Simulation summary

[DFT-r2SCAN] ScNiZn (Pnma): computed energy band gap = 0.0 eV